Computed values

r2SCAN+rVV10 predicts that the reaction W-O + NH3 → W-NH2 + H-O of one molecule with one W-O bond in amorphous WO3 (at one 1.94 Å bond picked for a low transition state, with the attacked W bonded to 5 O, and the leaving O to 2 W at an angle of 105° to the bond, before the molecule comes) (remark: a learned potential made the glass; its cells are open ones, with large voids) has a net charge on the attacked W by Bader partitioning of 3.01 e and a Bader charge on the leaving O atom of -1.04 e.